Computed values

With HSE06, we obtain for Sb adatom on freestanding monolayer 1T-PtSe2 (remark: such sites, shapes and spins missed their lab check) a Δz of Sb above the outermost atomic plane (q = 0) of 1.29 Å, an atomic charge of Sb by Bader partitioning, total charge 0 of 0.66 e, a net spin magnetic moment (q = -1) of 0.0 μ_B, a shortest Sb–Se interatomic distance at charge -1 of 2.47 Å and an atomic charge of Sb by Bader partitioning, total charge -1 of 0.80 e.